DFT results

HSE06 on r2SCAN+rVV10 geometries gives a free-standing (011) slab of polar orthorhombic (Pca21) Hf₀.₅Zr₀.₅O₂ with 8 cation layers (polar axis c, Hf and Zr in alternate planes, with 3 × (O replaced by NH) on each face per 37 Å² cell) (remark: not checked against measurements; includes the effect of the field from its faces' net charge; the bare film is only metastable; it may have no barrier to the lower form; only metastable) a substitution energy relative to the clean slab, per O replaced by NH, with NH₃ as reactant and H₂O as by-product (negative if exothermic) of 0.938 eV.